DFT results

Zn4Cu2Cd [I4/mmm, tetragonal] by PET-OMAD-S (machine-learned potential) → bulk modulus 98 GPa
MgPtNiAl [F-43m] by HSE06 (remark: without LO-TO splitting) → top optical phonon 335 cm⁻¹
ZrHfS2Te2 [Cm, monoclinic], (100) in-plane biaxial strain of -1% by r2SCAN+D3(BJ)-ATM+SOC → density of states within about 0.2 eV of the Fermi level 0.103 states/eV per atom
Mo3NbTi4C4 [R3m, rhombohedral] by HSE06 → volume 12.7 Å³ per atom
TaNb3C2As2 [P3m1] by PET-OMat-S (machine-learned potential) → shear modulus (Hill average) 126.9 GPa, Young's modulus (Hill average) 314.8 GPa, elastic constant C11 325.8 GPa, elastic constant C12 109.7 GPa, elastic constant C13 141.1 GPa, elastic constant C33 403.3 GPa
Zn2Mg2S3Se [P3m1, trigonal], +1% [11-20] uniaxial strain by SOGGA → theoretical band gap 1.74 eV
bcc molybdenum by PBEsol → electrons' mean free path at 300 K 12.78 nm
MoWPbSrO8 [I-4, tetragonal] by HSE06 → volume 15.0 Å³ per atom
ScCaSe2 [R-3m, rhombohedral] by SevenNet-l3i5 (machine-learned potential) → energy of formation -1.77 eV per atom
CdIn2GeAs4 [I-42m] by HSE06 → theoretical smallest direct gap 0.430 eV
GaNiFeMn [F-43m, cubic] by TM → volume 11.5 Å³ per atom
HfCdN2 [R-3m, rhombohedral] by HSE06 (remark: doubtful) → hole mass (harmonic mean over directions) 0.559 m_e
PtRhIrTi [Pmmm, orthorhombic], +3% [100] uniaxial strain by WC+SOC → density of states within about 0.2 eV of the Fermi level 0.572 states/eV per atom, mean Fermi velocity 4.654 10⁵ m/s
CdCaBaO3 [Cmcm, orthorhombic] by TASK → hole mass (harmonic mean over directions) 2.208 m_e
GaAgCa2Te4 [I-42m, tetragonal] by r²SCAN → energy of formation -0.93 eV per atom
NiAs-type TiSe [P63/mmc] by HISS (remark: doubtful: the run may have ended in a false, metastable or unconverged electronic or spin state) → density of states within about 0.2 eV of the Fermi level 0.340 states/eV per atom, mean Fermi velocity 2.973 10⁵ m/s